First-principles data

Calculations on HgNpGeI6 (P312, No. 149) with r2SCAN+rVV10 yield a ΔE to next VB (same spin) of 0.14 eV.
With r2SCAN+U+rVV10, we obtain for CoCl2·2H2O (C2/m) a ΔE to next VB (same spin) of 0.12 eV.
With DFT-r2SCAN, we obtain for Ca2GdRuO6 (Pc, No. 7) a ΔE to next VB (same spin) of 0.05 eV.
With r2SCAN+U, we obtain for Na3GaCr2O6 (C2/m, No. 12) a ΔE to next VB (same spin) of 0.01 eV.